Calculated properties

4H-SiC (space group P6₃mc), Nᵢ-N_{C} complex, most stable geometry for each charge state
functional: DD-r2SCAN
remark: the pair may not be bound; not checked against measurements
transition level above valence band (+2/+1): 0.41 eV
pressure coefficient of the transition level's height above the valence band (+2/+1): 4 meV/GPa
pressure coefficient of the transition level's depth below the conduction band (+2/+1): -1 meV/GPa

Si₂CN₄ (space group Aea2), Cr_{Si}
functional: DFT-HSE06
remark: less sure for a partly filled d or f shell; the host's gap may be too narrow; this method missed its lab check
transition level above valence band (+1/0): 0.63 eV
transition level below conduction band (+1/0): 5.15 eV
transition level above valence band (0/-1): 2.60 eV
transition level below conduction band (0/-1): 3.18 eV

As on W's site in free-standing monolayer 2H-WSe2
functional: r2SCAN+rVV10
remark: such values missed their lab check
transition level above valence band (+1/0): 0.00 eV
transition level below conduction band (+1/0): 1.70 eV
transition level relative to the vacuum level (+1/0): -5.34 eV
transition level above valence band (0/-1): 0.93 eV
transition level below conduction band (0/-1): 0.77 eV
transition level relative to the vacuum level (0/-1): -4.41 eV

ordered Ga₀.₇₅Al₀.₂₅P (space group P4̄3m), Mn_{Ga}, chemically ordered alloy
functional: r2SCAN with HSE06 band edges
remark: less sure for a partly filled d or f shell; this method missed its lab check
transition level above valence band (+1/0): 0.24 eV
transition level below conduction band (+1/0): 2.04 eV
transition level above valence band (0/-1): 0.67 eV
transition level below conduction band (0/-1): 1.61 eV

AlN, v_{Al}-Ca_{Al} complex, total spin moment of 1 μB in the -1 charge state and 2 μB in the -2 charge state, with a metastable structure in the -2 charge state
functional: DFT-r2SCAN
remark: the spin is unsure; the pair isn't bound at some charges; this method missed its lab check
transition level above valence band (-1/-2): 3.58 eV
transition level below conduction band (-1/-2): 1.33 eV

GaN, Gaᵢ-P_{N} complex, total spin moment of 0 μB in the +3 charge state and 1 μB in the +2 charge state, with a metastable structure in the +2 charge state
functional: DFT-HSE06
remark: one charge is never the lowest (negative U)
transition level above valence band (+3/+2): 2.24 eV
transition level below conduction band (+3/+2): 0.97 eV

hexagonal GeO₂, P_{Ge}-N_{O} complex, most stable geometry for each charge state
functional: DD-r2SCAN
remark: the pair may not be bound; not checked against measurements
transition level above valence band (+1/0): 3.32 eV
pressure coefficient of the transition level's height above the valence band (+1/0): 3 meV/GPa
pressure coefficient of the transition level's depth below the conduction band (+1/0): 45 meV/GPa

wurtzite BeO (space group P6₃mc), Bi_{Be}
functional: r2SCAN with HSE06 band edges
remark: not converged with the cell's size; spin-orbit coupling matters here, and is left out; an unsure finite-size correction; a charge may not be stable; the host's gap may be too narrow
transition level above valence band (-3/-4): 9.25 eV
transition level below conduction band (-3/-4): 0.31 eV

monoclinic ZrO₂, Ir_{Zr}, net spin moment: 4 μB for charge +3, 3 μB for charge +2
functional: DD-r2SCAN
remark: the spin is unsure; the host itself traps this carrier about as well
transition level above valence band (+3/+2): 0.69 eV
transition level below conduction band (+3/+2): 5.32 eV

zinc-blende GaAs (space group F-43m), Cr on Ga's site, in its lowest form at each charge
functional: DFT-r2SCAN
transition level above valence band (+1/0): 0.19 eV
pressure coefficient of the transition level's height above the valence band (+1/0): 1 meV/GPa
pressure coefficient of the transition level's depth below the conduction band (+1/0): 110 meV/GPa
measured: GaAs (F-43m): defect level above the valence band 0.4 eV (for Cr, donor, substitutional, absorption photoionization)

cubic diamond (C), Pd_{C}, most stable geometry for each charge state
functional: DFT-r2SCAN
remark: the spin is unsure
transition level above valence band (0/-1): 2.99 eV
pressure coefficient of the transition level's height above the valence band (0/-1): 4 meV/GPa
pressure coefficient of the transition level's depth below the conduction band (0/-1): 1 meV/GPa

rutile MgF2 (space group P42/mnm), C on Mg's site
functional: DD-RSH-CAM
remark: the host's gap may be too wide
transition level above valence band (+2/+1): 8.04 eV
transition level below conduction band (+2/+1): 6.18 eV
transition level above valence band (+1/0): 8.57 eV
transition level below conduction band (+1/0): 5.64 eV
transition level above valence band (0/-1): 8.88 eV
transition level below conduction band (0/-1): 5.34 eV

monoclinic HfO₂, W_{Hf}-Al_{Hf} complex, most stable geometry for each charge state
functional: DFT-HSE06
remark: its two charges lie on unlike sites or axes; not checked against measurements
transition level above valence band (+1/0): 3.22 eV
pressure coefficient of the transition level's height above the valence band (+1/0): -1 meV/GPa
pressure coefficient of the transition level's depth below the conduction band (+1/0): 2 meV/GPa

wurtzite ZnO (space group P63mc), vanadium (V, which isn't a vacancy) on Zn's site, net spin 0 μB at charge +3 and 1 μB at charge +2
functional: DD-r2SCAN
transition level above valence band (+3/+2): 0.93 eV
transition level below conduction band (+3/+2): 2.42 eV

adsorbed O atom (O_ad) on free-standing monolayer 1T-ZrS₂
functional: DFT-HSE06
remark: the same atoms are lower as another defect; a charge is only barely stable; such values missed their lab check
transition level above valence band (+1/0): 0.22 eV
transition level below conduction band (+1/0): 1.84 eV
transition level relative to the vacuum level (+1/0): -6.89 eV

InP, Ag_{In}, most stable geometry for each charge state
functional: DFT-r2SCAN
transition level above valence band (0/-1): 0.22 eV
pressure coefficient of the transition level's height above the valence band (0/-1): 0 meV/GPa
pressure coefficient of the transition level's depth below the conduction band (0/-1): 85 meV/GPa

theta-Al2O3 (space group C2/m), Hf on Al's site, on the Al site with 6 O neighbours at a mean 1.93 Å, net spin 1 μB at charge 0 and 0 μB at charge -1
functional: DD-r2SCAN
transition level above valence band (0/-1): 7.21 eV
transition level below conduction band (0/-1): 1.44 eV

HfSiO₄ (space group I4₁/amd), Pt_{Hf}
functional: DFT-HSE06
remark: spin-orbit coupling matters here, and is left out; less sure for a partly filled d or f shell; the host's gap may be too narrow
transition level above valence band (+1/0): 0.70 eV
transition level below conduction band (+1/0): 6.55 eV
transition level above valence band (0/-1): 2.87 eV
transition level below conduction band (0/-1): 4.38 eV
transition level above valence band (-1/-2): 3.98 eV
transition level below conduction band (-1/-2): 3.27 eV

cubic In₂O₃, Nᵢ, net spin moment: 2 μB for charge +1, 1 μB for charge 0
functional: DD-r2SCAN
transition level above valence band (+1/0): 2.75 eV
transition level below conduction band (+1/0): 0.77 eV

ferroelectric LiNbO3 (space group R3c), Cd on Nb's site
functional: DFT-HSE06
remark: a charge may not be stable; the host's gap is unsure
transition level above valence band (+3/+2): 1.04 eV
transition level below conduction band (+3/+2): 4.09 eV
transition level above valence band (+2/+1): 1.21 eV
transition level below conduction band (+2/+1): 3.92 eV

ZrSiO4 (space group I41/amd), La on Zr's site next to P on Si's site, in its lowest form at each charge
functional: HSEsol
remark: not checked against measurements
transition level above valence band (+1/0): 0.21 eV
pressure coefficient of the transition level's height above the valence band (+1/0): -5 meV/GPa
pressure coefficient of the transition level's depth below the conduction band (+1/0): 30 meV/GPa

ZnSe, Rh_{Zn}
functional: DFT-HSE06
remark: less sure for a partly filled d or f shell; the host's gap may be too narrow
transition level above valence band (+1/0): 0.27 eV
transition level below conduction band (+1/0): 2.15 eV
transition level above valence band (0/-1): 1.85 eV
transition level below conduction band (0/-1): 0.57 eV

alpha-Ga2O3 (space group R-3c), Be on Ga's site
functional: r2SCAN with HSE06 band edges
remark: may be too deep; the host's gap may be too narrow; the carriers probably lie mostly on the host's atoms; this method missed its lab check
transition level above valence band (+2/+1): 0.91 eV
transition level below conduction band (+2/+1): 3.73 eV
transition level above valence band (+1/-1): 1.17 eV
transition level below conduction band (+1/-1): 3.47 eV

1T-HfS2 (space group P-3m1), Au on Hf's site
functional: r2SCAN+rVV10 with HSE06 band edges
remark: spin-orbit coupling matters here, and is left out; less sure for a partly filled d or f shell; a charge may not be stable
transition level above valence band (+1/0): 0.60 eV
transition level below conduction band (+1/0): 1.26 eV

excess Rh atom in non-crystalline TiO₂, ensemble mean over amorphous models, lowest-energy site in each
functional: r2SCAN+rVV10 on r2SCAN geometries
remark: not checked against measurements; a learned potential made the glass
transition level above valence band (+3/+1): 2.04 eV

stibnite Sb₂S₃ (space group Pnma), Cuᵢ
functional: G₀W₀@r2SCAN + r2SCAN+rVV10 relaxation energies
remark: a lower state may be missing; less sure for a partly filled d or f shell; a charge may not be stable; not converged with the cell's size; not checked against measurements
transition level above valence band (+3/+1): 0.00 eV

tetragonal TiSrO₃, Cr_{Ti}, net spin moment: 2 μB for charge 0, 3 μB for charge -1
functional: DFT-r2SCAN
remark: depends on the cell's size; may include a distortion of the host itself; this method missed its lab check
transition level above valence band (0/-1): 0.97 eV
transition level below conduction band (0/-1): 1.33 eV

Si, Siᵢ-Au_{Si} complex, net spin moment: 0 μB for charge +1, 1 μB for charge 0
functional: DFT-r2SCAN
remark: it has rearranged away from the named sites; one charge is never the lowest (negative U); this method missed its lab check
transition level above valence band (+1/0): 0.66 eV
transition level below conduction band (+1/0): 0.11 eV

luzonite Ga₀.₇₅Al₀.₂₅As (space group P4̄3m), Mg_{Al}, chemically ordered alloy
functional: HSE06 + a hydrogenic model with r2SCAN's band mass
remark: not checked against measurements
transition level above valence band (0/-1): 0.04 eV
transition level below conduction band (0/-1): 1.63 eV

cassiterite (SnO₂), Ir_{Sn}, most stable geometry for each charge state
functional: DD-r2SCAN
remark: not checked against measurements
transition level above valence band (+2/+1): 0.56 eV
pressure coefficient of the transition level's height above the valence band (+2/+1): -1 meV/GPa
pressure coefficient of the transition level's depth below the conduction band (+2/+1): 55 meV/GPa

rhombohedral AlLaO₃ (space group R3̄c), v_{O}, net spin moment: 1 μB for charge +1, 0 μB for charge 0
functional: HISS
remark: this method missed its lab check
transition level above valence band (+1/0): 4.59 eV
transition level below conduction band (+1/0): 1.57 eV

Al₂MgO₄ spinel, Agᵢ
functional: DD-RSH-CAM
remark: a lower state may be missing; less sure for a partly filled d or f shell; an unsure finite-size correction; the carriers may be the host's own; a charge may not be stable; the host's gap may be too wide; this method missed its lab check
transition level above valence band (+5/+3): 0.68 eV
transition level below conduction band (+5/+3): 8.55 eV